{"formula": "C15H21Br3", "sg": "R3", "xc": "r2SCAN+rVV10", "calculated band gap Eg [eV]": 3.72}
{"formula": "Ba4ScU3O12", "sg": "C2/m", "xc": "DFT-HSE06", "calculated band gap Eg [eV]": 1.83}
{"formula": "Y2SnF8", "sg": "C2/m", "xc": "DFT-r2SCAN", "calculated band gap Eg [eV]": 4.28}
{"formula": "Na2FeH2F8", "sg": "C2/m", "xc": "DFT-HSE06", "calculated band gap Eg [eV]": 2.66}
{"formula": "Tl3F4", "sg": "R-3m", "xc": "DFT-r2SCAN", "calculated band gap Eg [eV]": 3.03}
{"formula": "CsAg2PS4", "sg": "I222, orthorhombic", "xc": "DFT-HSE06", "calculated band gap Eg [eV]": 2.45}
{"formula": "CsNaPtBi2", "sg": "Cmcm", "xc": "DFT-HSE06", "calculated band gap Eg [eV]": 0.71}
{"formula": "CrNp2S6", "sg": "P21/c", "xc": "DFT-HSE06", "calculated band gap Eg [eV]": 0.00}